- Ti2Ru3Ni2Al3(110) (C2/m), 8.0-Å-thick slab: SCAN+rVV10 computed band gap 0.00 eV
- MoMnCo2 (P4/mmm), substitutional Zn impurity at the Mn site, 1 out of 8: PBEsol+DMFT largest lasting moment of a d shell in the paramagnet 0.915 μB, largest instantaneous moment of a d shell 2.187 μB
- HgI2, Cd substituting for Hg in a sheet, 1 in 8: HSE06 computed widest gap near the Fermi level 2.971 eV, computed gap between filled and empty levels 2.971 eV
- Cd5SSe2Te2 (Cm): PET-MAD-S 1.6 (machine-learned potential) bulk modulus 45 GPa
- MgTiZn2 (P4/mmm), Hg substituting for Zn, 1 in 16: HSE06 substitution energy 0.07 eV
- ScPdAuZn(110) (F-43m), 6.8-Å-thick slab: r2SCAN work function 4.05 eV
- LiAuS2(010) (C2/m), 12.4-Å-thick slab: SCAN electron affinity 4.28 eV
- K2PdO2 (Cmc21), neutral Pd vacancy, 30-atom cell: DD-r²SCANH computed gap between filled and empty levels 1.787 eV, net spin moment of the cell 2 μB, largest spin moment on one atom 0.421 μB
- HfSn3S7Se (Cm), neutral Se-on-Sn antisite (next to 5 S and 1 Se), 24-atom cell, from the pure elements: rVV10 defect formation energy 1.93 eV
- CrB-type NiB, substitutional Li impurity at the Ni site, 1 out of 12: HSE06 substitution energy 0.82 eV
- ScIn3Al4N8 (C2): r²SCAN+D3(BJ)-ATM computed widest gap near the Fermi level 2.313 eV, computed gap between filled and empty levels 2.313 eV
- BaIn2O4 (Fd-3m): MACE-MPA-0 (machine-learned potential) longitudinal speed of sound in a polycrystal 4.732 km/s, transverse speed of sound in a polycrystal 2.095 km/s, elastic Debye temperature 274.0 K